Calculations on Zn at the Ta position in B-tantalum pentoxide (1 in 12) with DFT (r2SCAN) yield a lattice parameter a of 12.86 Å, a cell parameter along the b axis of 4.887 Å, a unit-cell edge length c of 5.544 Å, a ⟨dNN⟩ (dopant site, 6-fold coordination) of 2.065 Å and a change in average atomic volume of 0.958 %. With DFT (r2SCAN), we obtain for As at the Ti position in TiS₂ (titanium disulfide) (I4₁/amd, #141) (1 in 8) a lattice parameter a of 6.969 Å, a unit-cell edge length c of 9.836 Å, a ⟨dNN⟩ (dopant site, 6-fold coordination) of 2.449 Å and a change in average atomic volume of 1.172 %.